At the HSE06 hybrid DFT level, Mn3FeB2C2 (Pm) (remark: doubtful: the cell and its end members may not have kept one structure) shows an alloy formation enthalpy from the Pm parent compounds Mn3FeB4 and Mn3FeC4 of -124.9 meV atom⁻¹.